Computed values

β-Si₃N₄, C_Si defect, charge -2, C relaxed off the site, no free-carrier scattering, 1e20 defects/cm³ by HSE06 (partly with r2SCAN force constants) + T-matrix and Boltzmann transport (remark: the same calculation in r2SCAN missed its lab check on dopants that give free carriers; the defect's scattering is probably a little low; this method makes the pure crystal's conductivity far too high) => mean phonon-defect scattering rate from the force-constant change alone (2 THz) 0.43 ns⁻¹, mean phonon-defect scattering rate from the force-constant change alone (3 THz) 3.9 ns⁻¹, mean phonon-defect scattering rate from the force-constant change alone (4 THz) 8.4 ns⁻¹, mean phonon-defect scattering rate from the force-constant change alone (6 THz) 110 ns⁻¹, mean phonon-defect scattering rate from the force-constant change alone (8 THz) 130 ns⁻¹, mean phonon-defect scattering rate from the force-constant change alone (12 THz) 130 ns⁻¹
atomic N on OH-terminated amorphous Al₂O₃ (7.2 OH nm⁻²), coverage 0.90 per nm² by r2SCAN+rVV10 (remark: not checked against measurements; one small patch, and a learned potential made the glass; the surface is metastable, as it has a lower form; at best metastable, as a reacted form is lower in r2SCAN+rVV10; a bond of the surface opens) => adsorption energy (negative if bound) -0.99 eV, adsorption energy (against half a free N2 molecule) 3.80 eV
hydroxylated α-cristobalite SiO₂(101) (single silanols, 4.9 OH/nm²), reaction O-Zr(C5H5)(NMe2)2* + H → O-Zr(C5H5)(NMe2)(NMeCH2)* + H2 (hydrogen abstraction by a radical; following O-H* + ZrCp(NMe2)3 → O-Zr(C5H5)(NMe2)2* + HNMe2; the grafted Zr is bonded to one O of the surface), 1.63 nm² cell by HSE06-D3(BJ)//r2SCAN+rVV10 (remark: not checked against measurements) => activation barrier (from the adsorbed state) 0.02 eV, transition-state energy (relative to the separated reactants) 0.08 eV, reverse barrier (from the adsorbed products) 0.70 eV, overall barrier (largest rise from any state to a later one, desorption included) 0.08 eV
a parallel bilayer of MoS2 in AbA BcB stacking, under a vertical pressure of 1 GPa, sites lettered from the bottom, anions in capitals by rev-vdW-DF2 (remark: not checked against measurements) => valence band maximum relative to the vacuum above -5.660 eV, conduction band minimum relative to the vacuum above -4.495 eV
Li2Pt in P6/mmm, r2SCAN structure by r2SCAN + Boltzmann transport with a constant mean free path (remark: this method missed its lab check; the lattice has imaginary phonons at 295 K in one or more functionals; a component's sign depends on the scattering that is assumed; so anisotropic that a polycrystal's value can lie far from the mean) => ordinary weak-field Hall coefficient at 295 K (negative if electron-like) (field along a) -1.95 ×10⁻¹⁰ m³/C, ordinary weak-field Hall coefficient at 295 K (negative if electron-like) (field along c) -4.49 ×10⁻¹⁰ m³/C, ordinary weak-field Hall coefficient at 295 K (negative if electron-like) (averaged over directions) -2.79 ×10⁻¹⁰ m³/C
hydroxylated (1̄11) surface of monoclinic HfO₂ with 2.3 terminal OH/nm² and 2.3 bridging OH/nm², band of the antisymmetric C-H stretch of CH3 bonded to Si (mixed with the antisymmetric C-H stretch of CH3 bonded to N; 5 modes per cell) at the reacting site after the step O-H* + SiMe2(NMe2)2 → O-SiMe2(NMe2)* + HNMe2, 1.3 nm² cell by rev-vdW-DF2 (remark: the product may have lower forms) => mean length of the stretching bonds 1.103 Å
single layer of SnS-type SnS, at +2% strain along the zigzag axis with the other axis held, in a form with the cell's two metals shifted opposite ways, on the polar form's lattice by r2SCAN+rVV10 (remark: not checked against measurements) => energy relative to the polar form 74.46 meV per 4-atom cell
second intermediate in the aqueous cleavage of the Ge-O bond of GeF3-OGe(OH)3 (a cluster model of GeO2) by F⁻, 3 further explicit waters, etchant at 1 mol/L, associative path; at this point: adduct by B3LYP-D4/C-PCM => Ge-O distance (bond to the leaving group) 1.829 Å
gaseous (tert-butylimido)tris(diethylamido)niobium (Nb(NtBu)(NEt2)3), N atom (bonded to 2 C and Nb; one of 3 alike), isolated molecule by r2SCAN on r2SCAN+rVV10 geometries => Bader charge of N (ground state) -1.26 e, Bader charge of N (with the core hole, counting its charge) -1.19 e, range of the initial-state N 1s shifts over the like atoms (highest less lowest) 0.27 eV
Al(CH₂CHCH₂)Cl₂* on Al/Ir-terminated IrAl(110) by rev-vdW-DF2 => longest Al-Cl bond length within the adsorbate 2.33 Å
shorted FeCAP made of (001)-oriented Pca21 Hf₀.₅Zr₀.₅O₂ and (111)-oriented, titanium-terminated TiN electrodes, 8 cation planes thick, ordered alloy, rock-salt TiN strained to fit the film, abrupt single-domain model, polarization counted from cubic fluorite, with 1/6 O removed for each outermost cation at its top interface, polarized away from the top interface, at the interface that the polarization points away from by r2SCAN+rVV10 (remark: not checked against measurements; the film became distorted at an interface) => areal density of contacts from the film's Zr to the electrode's Ti 13.9 per nm², shortest length of contacts from the film's Zr to the electrode's Ti 2.91 Å, mean length of contacts from the film's Zr to the electrode's Ti 3.43 Å
Hf(NMe2)4 adsorbed on Si0.5Ge0.5(100), with OH on each dimer's Si and H on its Ge, on alternate sides of the row, coverage 0.82 per nm², intact by RPBE-D3//r2SCAN+rVV10 (remark: not checked against measurements; one random arrangement of the alloy; at best metastable, as a reacted form is lower in r2SCAN+rVV10) => adsorption energy (negative if bound) -0.87 eV
Si₂Cl₆ on Si-terminated C54-TiSi₂(111) by r2SCAN+rVV10//rev-vdW-DF2 (remark: the same calculation in rev-vdW-DF2 missed its lab check) => adsorption energy (negative if bound) -0.50 eV, formation energy (against HCl(g), SiH4(g) and H2(g)) -5.42 eV
a shorted capacitor of polar (Pca21) Hf0.5Zr0.5O2 (111) between Ru(0001) electrodes, 6 cation planes thick, ordered alloy, hcp Ru strained to fit the film, abrupt single-domain model, polarization counted from cubic fluorite, with Ta in place of all the outermost cations and 1/2 O added for each outermost cation at its top interface, polarized away from the top interface, at the interface that the polarization points toward by r2SCAN+rVV10 (remark: not checked against measurements) => areal density of contacts from the film's O to the electrode's Ru 6.6 per nm², shortest length of contacts from the film's O to the electrode's Ru 2.04 Å, mean length of contacts from the film's O to the electrode's Ru 2.09 Å, areal density of contacts from the film's Zr to the electrode's Ru 17.7 per nm², shortest length of contacts from the film's Zr to the electrode's Ru 2.92 Å, mean length of contacts from the film's Zr to the electrode's Ru 3.38 Å
0.25 ML O(fcc)/Ir(111)-(2×2), surface Ir atom (bonded to 9 Ir, and to Xe of the adsorbate; 1.2 Å below the adsorbate-free surface's top heavy atom) beside reacted XeF2 (split into Xe (on Ir) and 2 × F (on Ir)), coverage 0.98 per nm² by r2SCAN ΔSCF on r2SCAN+rVV10 geometries (remark: its lab check passed, but had no case like this; other products may be lower) => core-level Ir 4f7/2 binding energy (from the Fermi level, calibrated to one measured line) 60.20 eV, core-level Ir 4f7/2 binding-energy shift (relative to the substrate's own line) -0.60 eV, initial-state part of the Ir 4f7/2 shift (relative to the substrate's own line) -0.60 eV, final-state (screening) part of the Ir 4f7/2 shift (relative to the substrate's own line) 0.00 eV
unsupported (111) nanosheet comprising 5 cationic layers of orthorhombic Pca21-ZrO₂, polar axis c, with 2 H2O taken up on each face and 1 × (H⁺ taken off on the positive face and H⁺ added on the negative face) per 46 Å² cell by r2SCAN+rVV10 (remark: not checked against measurements; sensitive to the arrangement of H; the k-mesh can miss a band edge) => electron affinity (from the bulk band edge, polarization's positive face) 1.72 eV, electron affinity (from the bulk band edge, polarization's negative face) 2.19 eV
diamond-cubic Ge, O_Ge defect, neutral, O relaxed off the site by r2SCAN meta-GGA (remark: rough, as an atom is too loosely held to be harmonic; sensitive to a small gap between the defect's levels) => stretching force constant between O and Ge (the 2 nearest Ge among the neighbors of O and of its starting site) 11.2 eV/Å², stretching force constant between O and Ge (the 3rd to 4th nearest Ge among the neighbors of O and of its starting site) -0.1 eV/Å²
H3SiNMe2 adsorbed on the clean Al(111) surface, coverage 0.91 per nm², intact by r2SCAN+rVV10 (remark: this method missed its lab check) => adsorption energy (negative if bound) -0.65 eV
adsorbed O₂ on bare Ti(0001), coverage 0.84 per nm², reacted: split into 2 × O (on Ti), 1 O-O bond opened by RPBE (remark: the slab's magnetism is unchecked) => shortest bond from adsorbate O to surface Ti 1.94 Å
HI on I/Ru(0001) at an I precoverage of 5.9 atoms/nm², 1.02 nm² cell by r2SCAN+rVV10//rev-vdW-DF2 (remark: the same calculation in rev-vdW-DF2 missed its lab check on clean surfaces; an adsorbed state may be short-lived) => change in adsorption energy from the clean surface (positive if weaker) -0.01 eV
C5H5* → cyclo[CCHCHCHCH]* + H* on Al/Sc-terminated Al₃Sc(111) by rev-vdW-DF2 (remark: this method missed its lab check) => activation barrier from the adsorbed reactant 1.62 eV
N on O's site in amorphous Ga-Zn oxide (Ga:Zn = 1:2), at an O site originally bonded to Ga at 1.85 Å, Zn at 1.97 Å, Zn at 2.02 Å, Zn at 2.12 Å by HISS (remark: a learned potential made the glass; not checked against measurements, and a related check on crystals missed; one site in one model) => transition level below conduction band (+1/-1) 1.60 eV, transition level above valence band (+1/-1) 2.06 eV
Si-Si cleavage reaction between F⁻(aq) and the SiH₂F-SiH₃ cluster model of silicon, 3 further explicit waters, etchant at 1 mol/L, associative path by LC-ωPBE-D3(BJ)/SMD//B3LYP-D4 (remark: this method missed its lab check) => Gibbs energy of the reactant complex relative to the separated reactants (25 °C) 29.2 kJ/mol, Gibbs energy of the first intermediate relative to the separated reactants (adduct, 25 °C) 4.7 kJ/mol, Gibbs energy of the second transition state relative to the separated reactants (Si-Si breaks, 25 °C) 79.9 kJ/mol, Gibbs energy of the second intermediate relative to the separated reactants (with the bond broken and a new group on the center, 25 °C) 74.2 kJ/mol, Gibbs energy of the third intermediate relative to the separated reactants (with the bond broken and a new group on the center, 25 °C) 68.9 kJ/mol, Gibbs energy of the fourth transition state relative to the separated reactants (2 H transfers, 25 °C) 67.9 kJ/mol
reaction Ni(Me-amd)* + H* → Ni* + HMe-amd* on Ni/Si-terminated NiSi(111), HMe-amd: N,N'-dimethylacetamidine, Me-amd: N,N'-dimethylacetamidinate by RPBE//rev-vdW-DF2 (remark: this method puts whole depositions too far uphill) => reaction energy (each species adsorbed separately) 0.63 eV
a-HfO₂/a-SiO₂ stack, Hf atom (bonded to 5 O at 1.90 to 2.14 Å; 2.4 Å from the defect's centre; 0.6 Å into the amorphous HfO2 from the interface) at an O vacancy (charge +2; 2.7 Å into the amorphous HfO2 from the interface) in a stack by HSE06 ΔSCF (remark: atoms' shifts narrowly missed their lab check; one small model of the interface; includes a wider rearrangement of the stack; the frozen core made Hf's shifts 21% too large in test molecules) => core-level Hf 4f binding-energy shift (relative to the same atom without the defect) 0.71 eV
the gas-phase dissociative electron attachment e⁻ + WCl4(NH2) → WCl3(NH2) + Cl⁻ by ωB97M-V//ωB97X-D3(BJ) (remark: not checked against measurements) => thermochemical threshold energy at 0 K -0.34 eV
gas-phase reaction Mo(CO)5(SMe2) → Mo(CO)5 + Me2S by PBE0-D3(BJ) => Mo-S distance to the leaving ligand in the reactant 2.556 Å, total Wiberg-Mayer bond order to the leaving ligand 0.35, relaxed force constant of the bond that breaks 97 N/m, Bader charge on the leaving ligand in the reactant 0.10 e, electronic dissociation energy to unrelaxed fragments 149 kJ/mol
water-induced Si–Si bond scission in the SiH₂(OH)-SiH(SiH₃)₂ cluster model of silicon in aqueous solution, 3 further explicit waters, in pure water, direct path with no adduct by PBE0-D3(BJ)/SMD//B3LYP-D4 (remark: this method missed its lab check) => Gibbs energy of the reactant complex relative to the separated reactants (25 °C) 8.8 kJ/mol, Gibbs energy of the first transition state relative to the separated reactants (Si-O forms, Si-Si breaks and H transfer, 25 °C) 79.3 kJ/mol, Gibbs energy of the intermediate relative to the separated reactants (with the bond broken and a new group on the center, 25 °C) 55.5 kJ/mol, Gibbs energy of the second transition state relative to the separated reactants (H transfer, 25 °C) 57.4 kJ/mol, Gibbs energy of the product complex relative to the separated reactants (25 °C) -59.8 kJ/mol
HCl* on rutile TiO₂(110) fluorinated with 5.2 on-top and 5.2 bridging F per nm², coverage 0.87 per nm², intact by r2SCAN+rVV10 (remark: not checked against measurements; depends on the slab's thickness; the surface is metastable, as it has a lower form) => adsorption energy (negative if bound) -0.22 eV
clean TiN (100) facet, H2 adsorbed on a full inhibitor layer of aniline (bound by aniline → C6H6N* + ½ H2; 4.5 per nm²), 1.78 nm² cell by r2SCAN+rVV10 (remark: this method missed its lab check on layers' densities and losses) => molecular adsorption energy (negative if bound) -0.25 eV
the reaction RhF* → Rh* + F* on Rh(111) precovered with 23.8 B per nm², 1.01 nm² cell by optB88-vdW//rev-vdW-DF2 (remark: the same calculation in rev-vdW-DF2 missed its lab check on clean surfaces' barriers; the surface itself rearranges; a bond is so stretched that an adsorbate may be little more than its pieces; the layer rearranges into a lower form than its reference; the layer has a lower arrangement that the search missed; the saddle has no imaginary mode on a rigid slab; counts from the reactant's rearranged layer) => activation barrier from the adsorbed reactant 0.18 eV
H₂O adsorbed on hydroxylated tetragonal SrTiO₃(001), SrO-terminated, with 3.3 OH bridging two Sr and 3.3 lattice OH per nm², coverage 0.83 per nm², intact by r2SCAN+rVV10 (remark: the real surface's reconstruction is left out; the surface is metastable, as it has a lower form) => net Bader charge on the adsorbate -0.04 e, vacuum level shift on adsorption -0.15 eV